Computed values

Crystal; Symmetry; Method; ΔH_f [eV/atom]
CaY3S4; I4/mmm, tetragonal; r2SCAN; -2.30